When NaAgLi<sub>2</sub>ZrO<sub>4</sub> in #8 is calculated with DFT-HSE06 (remark: doubtful: it includes the strain energy of another functional's geometry), the excess enthalpy over a mechanical mixture of C2/m Na<sub>2</sub>Li<sub>2</sub>ZrO<sub>4</sub> and C2/m Ag<sub>2</sub>Li<sub>2</sub>ZrO<sub>4</sub> is 0.407 meV atom⁻¹.